stannite-type CuZn<sub>2</sub>GaSe<sub>4</sub>, point defect Fe<sub>Zn</sub> by r2SCAN with HSE06 band edges (remark: further charges may be stable) -> ZPL (e⁻ capture at q = +1) 1.29 eV, lattice reorganization energy λ (e⁻ capture, initial q = +1) 0.12 eV, luminescence band maximum for radiative capture of an electron by the defect with charge +1 1.17 eV, luminescence band width at 300 K for capture of an electron by the defect with charge +1 0.18 eV
GaAl3N4 (P-43m), Mg on Ga's site by r2SCAN with HSE06 band edges (remark: further charges may be stable) -> ZPL (e⁻ capture at q = 0) 3.50 eV, lattice reorganization energy λ (e⁻ capture, initial q = 0) 0.62 eV, mean energy of the phonons coupled to electron capture by a center of charge 0 75 meV, Huang–Rhys factor (lower bound) for electron capture in the 0 charge state 8.3, configuration-coordinate crossing-point barrier for electron capture by the 0 charge state 3.34 eV, luminescence band maximum for radiative capture of an electron by the defect with charge 0 2.88 eV
ZnBeTe<sub>2</sub> (Pmn2<sub>1</sub>), point defect Al<sub>Zn</sub> by r2SCAN+rVV10 with HSE06 band edges -> zero-phonon line for hole capture in charge state -1 2.06 eV, lattice relaxation energy for hole capture by the -1 charge state 0.59 eV, average vibrational quantum for hole capture by a center of charge -1 20 meV, HR factor S, lower limit (h⁺ capture, charge state -1) 29.5, ΔE<sub>b</sub> (classical, nonradiative hole capture, q = -1) 0.93 eV, emission peak energy for radiative hole capture in charge state -1 1.48 eV
BaSrMgSi2O7 (P21), Si vacancy, site 2a at 0.44 0.47 0.6 by r2SCAN with HSE06 band edges -> zero-phonon line for hole capture in charge state -2 3.49 eV, lattice relaxation energy for hole capture by the -2 charge state 1.27 eV, average vibrational quantum for hole capture by a center of charge -2 43 meV, ΔE<sub>b</sub> (classical, nonradiative hole capture, q = -2) 0.98 eV, emission peak energy for radiative hole capture in charge state -2 2.23 eV, PL FWHM (300 K, hole capture, initial charge -2) 0.67 eV
2H-MoS2 (P63/mmc), Ba on Mo's site by DFT-HSE06 (remark: further charges may be stable) -> ZPL (e⁻ capture at q = 0) 1.16 eV, lattice reorganization energy λ (e⁻ capture, initial q = 0) 0.12 eV, mean energy of the phonons coupled to electron capture by a center of charge 0 23 meV, Huang–Rhys factor (lower bound) for electron capture in the 0 charge state 5.3, configuration-coordinate crossing-point barrier for electron capture by the 0 charge state 2.16 eV, luminescence band maximum for radiative capture of an electron by the defect with charge 0 1.04 eV
ZnAlSbTe (R3m), point defect Fe<sub>Zn</sub> by r2SCAN+rVV10 with HSE06 band edges -> zero-phonon line for hole capture in charge state -1 1.16 eV, lattice relaxation energy for hole capture by the -1 charge state 0.09 eV, emission peak energy for radiative hole capture in charge state -1 1.07 eV, PL FWHM (300 K, hole capture, initial charge -1) 0.16 eV
LaMg<sub>2</sub>NbN<sub>4</sub> (Pmn2<sub>1</sub>), point defect V<sub>N</sub>, Wyckoff site 4b, x = 0.22, y = 0.66, z = 0.61 by r2SCAN with HSE06 band edges (remark: further charges may be stable) -> ZPL (e⁻ capture at q = +2) 2.46 eV, lattice reorganization energy λ (e⁻ capture, initial q = +2) 0.50 eV, mean energy of the phonons coupled to electron capture by a center of charge +2 50 meV, Huang–Rhys factor (lower bound) for electron capture in the +2 charge state 10.0, configuration-coordinate crossing-point barrier for electron capture by the +2 charge state 1.94 eV, luminescence band maximum for radiative capture of an electron by the defect with charge +2 1.96 eV
LaY<sub>3</sub>O<sub>6</sub> (C2), point defect V<sub>O</sub>, Wyckoff position 4c at (0.11, 0.4, 0.7) by r2SCAN with HSE06 band edges (remark: further charges may be stable) -> zero-phonon line for hole capture in charge state +1 2.98 eV, lattice relaxation energy for hole capture by the +1 charge state 0.93 eV, average vibrational quantum for hole capture by a center of charge +1 49 meV, HR factor S, lower limit (h⁺ capture, charge state +1) 19.1, ΔE<sub>b</sub> (classical, nonradiative hole capture, q = +1) 1.12 eV, emission peak energy for radiative hole capture in charge state +1 2.04 eV
Bi<sub>2</sub>Si<sub>2</sub>O<sub>7</sub> (C2/m), point defect N<sub>O</sub>, 8j site at (0.25, 0.15, 0.25) by r2SCAN with HSE06 band edges (remark: further charges may be stable) -> ZPL (e⁻ capture at q = 0) 2.49 eV, lattice reorganization energy λ (e⁻ capture, initial q = 0) 1.11 eV, mean energy of the phonons coupled to electron capture by a center of charge 0 55 meV, configuration-coordinate crossing-point barrier for electron capture by the 0 charge state 0.43 eV, luminescence band maximum for radiative capture of an electron by the defect with charge 0 1.38 eV, luminescence band width at 300 K for capture of an electron by the defect with charge 0 0.66 eV
Ag2BeSnSe4 (I-4), Nd on Ag's site, site 2c at 0 0.5 0.25 by r2SCAN+rVV10 with HSE06 band edges (remark: further charges may be stable) -> zero-phonon line for hole capture in charge state +1 1.03 eV, lattice relaxation energy for hole capture by the +1 charge state 0.37 eV, average vibrational quantum for hole capture by a center of charge +1 22 meV, ΔE<sub>b</sub> (classical, nonradiative hole capture, q = +1) 0.29 eV, emission peak energy for radiative hole capture in charge state +1 0.66 eV, PL FWHM (300 K, hole capture, initial charge +1) 0.34 eV
Si<sub>2</sub>(CN<sub>2</sub>)N<sub>2</sub> (Aea2), point defect N<sub>i</sub> by r2SCAN with HSE06 band edges -> zero-phonon line for hole capture in charge state -2 3.43 eV, lattice relaxation energy for hole capture by the -2 charge state 1.01 eV, emission peak energy for radiative hole capture in charge state -2 2.42 eV, PL FWHM (300 K, hole capture, initial charge -2) 0.69 eV
Al4SbAs3 (P-43m), Sb vacancy by r2SCAN+rVV10 with HSE06 band edges (remark: further charges may be stable) -> zero-phonon line for hole capture in charge state -1 0.93 eV, lattice relaxation energy for hole capture by the -1 charge state 0.40 eV, average vibrational quantum for hole capture by a center of charge -1 26 meV, HR factor S, lower limit (h⁺ capture, charge state -1) 15.4, ΔE<sub>b</sub> (classical, nonradiative hole capture, q = -1) 0.18 eV, emission peak energy for radiative hole capture in charge state -1 0.54 eV
GaVO<sub>4</sub> (Cmcm), point defect Si<sub>V</sub> by r2SCAN with HSE06 band edges -> ZPL (e⁻ capture at q = 0) 3.00 eV, lattice reorganization energy λ (e⁻ capture, initial q = 0) 1.03 eV, mean energy of the phonons coupled to electron capture by a center of charge 0 72 meV, Huang–Rhys factor (lower bound) for electron capture in the 0 charge state 14.2, configuration-coordinate crossing-point barrier for electron capture by the 0 charge state 0.95 eV, luminescence band maximum for radiative capture of an electron by the defect with charge 0 1.97 eV
CuAuIn2S4 (Fmm2), Cr on Cu's site by r2SCAN with HSE06 band edges -> zero-phonon line for hole capture in charge state 0 1.30 eV, lattice relaxation energy for hole capture by the 0 charge state 0.22 eV, average vibrational quantum for hole capture by a center of charge 0 22 meV, HR factor S, lower limit (h⁺ capture, charge state 0) 10.1, ΔE<sub>b</sub> (classical, nonradiative hole capture, q = 0) 1.33 eV, emission peak energy for radiative hole capture in charge state 0 1.08 eV
GaAl<sub>2</sub>P<sub>3</sub> (Cc), point defect Al<sub>i</sub> by r2SCAN with HSE06 band edges (remark: further charges may be stable) -> ZPL (e⁻ capture at q = +3) 1.17 eV, lattice reorganization energy λ (e⁻ capture, initial q = +3) 0.09 eV, luminescence band maximum for radiative capture of an electron by the defect with charge +3 1.08 eV, luminescence band width at 300 K for capture of an electron by the defect with charge +3 0.16 eV
TiGeO<sub>4</sub> (P2<sub>1</sub>/c), point defect Al<sub>Ge</sub> by r2SCAN with HSE06 band edges -> ZPL (e⁻ capture at q = 0) 2.93 eV, lattice reorganization energy λ (e⁻ capture, initial q = 0) 1.07 eV, mean energy of the phonons coupled to electron capture by a center of charge 0 60 meV, Huang–Rhys factor (lower bound) for electron capture in the 0 charge state 17.8, configuration-coordinate crossing-point barrier for electron capture by the 0 charge state 0.81 eV, luminescence band maximum for radiative capture of an electron by the defect with charge 0 1.86 eV
SrBi<sub>2</sub>O<sub>4</sub> (C2/m), point defect Sn<sub>Bi</sub>, site multiplicity 4, Wyckoff letter i, coordinates 0.42, 0, 0.73 by r2SCAN+rVV10 with HSE06 band edges -> ZPL (e⁻ capture at q = 0) 1.87 eV, lattice reorganization energy λ (e⁻ capture, initial q = 0) 0.86 eV, mean energy of the phonons coupled to electron capture by a center of charge 0 44 meV, Huang–Rhys factor (lower bound) for electron capture in the 0 charge state 19.6, configuration-coordinate crossing-point barrier for electron capture by the 0 charge state 0.29 eV, luminescence band maximum for radiative capture of an electron by the defect with charge 0 1.00 eV
BaSi<sub>6</sub>ON<sub>8</sub> (Imm2), point defect K<sub>Ba</sub> by r2SCAN with HSE06 band edges (remark: further charges may be stable) -> ZPL (e⁻ capture at q = 0) 4.54 eV, lattice reorganization energy λ (e⁻ capture, initial q = 0) 0.94 eV, mean energy of the phonons coupled to electron capture by a center of charge 0 85 meV, Huang–Rhys factor (lower bound) for electron capture in the 0 charge state 11.1, configuration-coordinate crossing-point barrier for electron capture by the 0 charge state 3.47 eV, luminescence band maximum for radiative capture of an electron by the defect with charge 0 3.61 eV
2H-MoSe2 (P63/mmc), Mo vacancy by DFT-HSE06 -> ZPL (e⁻ capture at q = 0) 0.98 eV, lattice reorganization energy λ (e⁻ capture, initial q = 0) 0.12 eV, mean energy of the phonons coupled to electron capture by a center of charge 0 18 meV, Huang–Rhys factor (lower bound) for electron capture in the 0 charge state 6.5, configuration-coordinate crossing-point barrier for electron capture by the 0 charge state 1.56 eV, luminescence band maximum for radiative capture of an electron by the defect with charge 0 0.86 eV
orthorhombic V<sub>2</sub>O<sub>5</sub> (Pmmn), point defect F<sub>O</sub>, 4e Wyckoff site, (x, y, z) = (0.25, 0.1, 0.49) by r2SCAN+rVV10 with HSE06 band edges -> zero-phonon line for hole capture in charge state 0 2.43 eV, lattice relaxation energy for hole capture by the 0 charge state 0.31 eV, average vibrational quantum for hole capture by a center of charge 0 88 meV, HR factor S, lower limit (h⁺ capture, charge state 0) 3.5, ΔE<sub>b</sub> (classical, nonradiative hole capture, q = 0) 3.63 eV, emission peak energy for radiative hole capture in charge state 0 2.12 eV
ordered ZnSe<sub>0.5</sub>S<sub>0.5</sub> (P-4m2), point defect V<sub>S</sub> by r2SCAN with HSE06 band edges (remark: further charges may be stable) -> ZPL (e⁻ capture at q = +1) 1.73 eV, lattice reorganization energy λ (e⁻ capture, initial q = +1) 1.24 eV, mean energy of the phonons coupled to electron capture by a center of charge +1 12 meV, Huang–Rhys factor (lower bound) for electron capture in the +1 charge state 106.5, configuration-coordinate crossing-point barrier for electron capture by the +1 charge state 0.05 eV
zircon-type LaVO<sub>4</sub>, point defect Si<sub>V</sub> by r2SCAN with HSE06 band edges (remark: further charges may be stable) -> ZPL (e⁻ capture at q = 0) 2.99 eV, lattice reorganization energy λ (e⁻ capture, initial q = 0) 1.19 eV, mean energy of the phonons coupled to electron capture by a center of charge 0 59 meV, Huang–Rhys factor (lower bound) for electron capture in the 0 charge state 20.2, configuration-coordinate crossing-point barrier for electron capture by the 0 charge state 0.68 eV, luminescence band maximum for radiative capture of an electron by the defect with charge 0 1.80 eV
chalcopyrite BeGeN<sub>2</sub>, point defect V<sub>Be</sub> by r2SCAN with HSE06 band edges -> ZPL (e⁻ capture at q = -1) 2.41 eV, lattice reorganization energy λ (e⁻ capture, initial q = -1) 0.64 eV, mean energy of the phonons coupled to electron capture by a center of charge -1 78 meV, Huang–Rhys factor (lower bound) for electron capture in the -1 charge state 8.3, configuration-coordinate crossing-point barrier for electron capture by the -1 charge state 1.22 eV, luminescence band maximum for radiative capture of an electron by the defect with charge -1 1.77 eV
Ca<sub>3</sub>InP<sub>3</sub> (Pnma), point defect P<sub>In</sub> by r2SCAN with HSE06 band edges (remark: further charges may be stable) -> ZPL (e⁻ capture at q = +2) 0.99 eV, lattice reorganization energy λ (e⁻ capture, initial q = +2) 0.34 eV, mean energy of the phonons coupled to electron capture by a center of charge +2 30 meV, Huang–Rhys factor (lower bound) for electron capture in the +2 charge state 11.4, configuration-coordinate crossing-point barrier for electron capture by the +2 charge state 0.31 eV, luminescence band maximum for radiative capture of an electron by the defect with charge +2 0.65 eV
rutile SnO<sub>2</sub>, point defect N<sub>O</sub> by r2SCAN with HSE06 band edges (remark: further charges may be stable) -> zero-phonon line for hole capture in charge state -1 2.54 eV, lattice relaxation energy for hole capture by the -1 charge state 0.90 eV, average vibrational quantum for hole capture by a center of charge -1 54 meV, HR factor S, lower limit (h⁺ capture, charge state -1) 16.7, ΔE<sub>b</sub> (classical, nonradiative hole capture, q = -1) 0.75 eV, emission peak energy for radiative hole capture in charge state -1 1.64 eV
Sr<sub>4</sub>RhTaO<sub>8</sub> (Cmmm), point defect Li<sub>Sr</sub>, 4j site at (0, 0.15, 0.5) by r2SCAN with HSE06 band edges (remark: further charges may be stable) -> ZPL (e⁻ capture at q = 0) 2.81 eV, lattice reorganization energy λ (e⁻ capture, initial q = 0) 0.69 eV, mean energy of the phonons coupled to electron capture by a center of charge 0 72 meV, Huang–Rhys factor (lower bound) for electron capture in the 0 charge state 9.5, configuration-coordinate crossing-point barrier for electron capture by the 0 charge state 1.64 eV, luminescence band maximum for radiative capture of an electron by the defect with charge 0 2.12 eV
MgCrO<sub>4</sub> (Cmcm), point defect Li<sub>Mg</sub> by r2SCAN with HSE06 band edges (remark: further charges may be stable) -> ZPL (e⁻ capture at q = 0) 2.85 eV, lattice reorganization energy λ (e⁻ capture, initial q = 0) 0.58 eV, mean energy of the phonons coupled to electron capture by a center of charge 0 72 meV, Huang–Rhys factor (lower bound) for electron capture in the 0 charge state 8.2, configuration-coordinate crossing-point barrier for electron capture by the 0 charge state 2.19 eV, luminescence band maximum for radiative capture of an electron by the defect with charge 0 2.27 eV
orthorhombic BaTiO<sub>3</sub>, point defect La<sub>Ba</sub> by DFT-HSE06 (remark: further charges may be stable; By its imaginary polar vibration the perfect crystal would distort at 0 K, and these numbers are for the undistorted form) -> zero-phonon line for hole capture in charge state 0 3.54 eV, lattice relaxation energy for hole capture by the 0 charge state 0.95 eV, average vibrational quantum for hole capture by a center of charge 0 78 meV, HR factor S, lower limit (h⁺ capture, charge state 0) 12.3, ΔE<sub>b</sub> (classical, nonradiative hole capture, q = 0) 1.76 eV, emission peak energy for radiative hole capture in charge state 0 2.59 eV
cubic ZnTe, point defect Ta<sub>i</sub> by r2SCAN+rVV10 with HSE06 band edges -> zero-phonon line for hole capture in charge state +1 1.25 eV, lattice relaxation energy for hole capture by the +1 charge state 0.25 eV, average vibrational quantum for hole capture by a center of charge +1 17 meV, HR factor S, lower limit (h⁺ capture, charge state +1) 14.9, ΔE<sub>b</sub> (classical, nonradiative hole capture, q = +1) 1.00 eV, emission peak energy for radiative hole capture in charge state +1 1.00 eV
RbCdCl<sub>3</sub> (Pnma), point defect Mn<sub>Cd</sub> by r2SCAN+rVV10 with HSE06 band edges -> ZPL (e⁻ capture at q = +1) 3.69 eV, lattice reorganization energy λ (e⁻ capture, initial q = +1) 0.99 eV, mean energy of the phonons coupled to electron capture by a center of charge +1 31 meV, Huang–Rhys factor (lower bound) for electron capture in the +1 charge state 32.2, configuration-coordinate crossing-point barrier for electron capture by the +1 charge state 1.86 eV, luminescence band maximum for radiative capture of an electron by the defect with charge +1 2.71 eV
Ga<sub>4</sub>SnS<sub>7</sub> (Pc), point defect S<sub>Sn</sub> by r2SCAN with HSE06 band edges -> zero-phonon line for hole capture in charge state -1 1.78 eV, lattice relaxation energy for hole capture by the -1 charge state 1.41 eV, average vibrational quantum for hole capture by a center of charge -1 11 meV, HR factor S, lower limit (h⁺ capture, charge state -1) 133.5, ΔE<sub>b</sub> (classical, nonradiative hole capture, q = -1) 0.02 eV
4H-SnS<sub>2</sub>, point defect Sn<sub>S</sub>, 2a site at (0, 0, 0.12) by r2SCAN+rVV10 with HSE06 band edges (remark: further charges may be stable) -> zero-phonon line for hole capture in charge state +2 1.43 eV, lattice relaxation energy for hole capture by the +2 charge state 0.48 eV, average vibrational quantum for hole capture by a center of charge +2 24 meV, HR factor S, lower limit (h⁺ capture, charge state +2) 19.8, ΔE<sub>b</sub> (classical, nonradiative hole capture, q = +2) 0.46 eV, emission peak energy for radiative hole capture in charge state +2 0.95 eV